{"formula": "Co on Mo's site beside a vacancy of S in free-standing monolayer 2H-MoS2", "xc": "HSE06", "remark": "not checked against measurements", "binding energy E_b (neutral pair from neutral constituents, energy cost of separating the pair) [eV]": 1.85}